First-principles data

The reaction O-AlEt(OH)* + H2O → O-Al(OH)2* + C2H6 (co-reactant's ligand exchange; following O-H* + AlEt3 → O-AlEt2* + C2H6 and then O-AlEt2* + H2O → O-AlEt(OH)* + C2H6; the grafted Al is bonded to one O and one OH of the surface) on OH-terminated α-cristobalite SiO₂(101) with 4.9 OH nm⁻² as single silanols (in-plane supercell area of 1.63 nm²) was studied in HSE06-D3(BJ)//r2SCAN+rVV10 with a CCSD(T) cluster correction (remark: not checked against measurements; includes a rearrangement of the surface), where its energy of adsorption of the unreacted species (exothermic taken as negative) equals -1.03 eV.